First-principles data

Q: What does DFT (LDA) give for Ba2SrSc4O9 (space group R-3m)?
A: The hole effective mass (harmonic mean over directions) is 1.152 m_0.

Task: estimate the DFT-PBEsol result for RbSnSb (space group P3m1) (remark: doubtful: the gap is so narrow that the bands may be inverted).
Answer: hole effective mass (harmonic mean over directions) 0.195 m_0